Calculations on BaFe2PAs (space group I4mm, tetragonal) (-1.5% uniaxial strain along [100]) with DFT (r2SCAN) yield a DOS within ~0.2 eV of EF of 0.560 states/eV per atom, a total energy per atom referenced to zero strain of 1.916 meV per atom and a longitudinal stress in uniaxial tension (+) or compression (−) of -2.191 GPa.